Simulation summary

| Compound | Case | Functional | Mean Bader charge of Zr [e] | Mean Bader charge of O [e] |
|---|---|---|---|---|
| polar orthorhombic (Pca21) ZrO2 | (011) film at +3% biaxial strain | r2SCAN+rVV10 | 2.69 | -1.35 |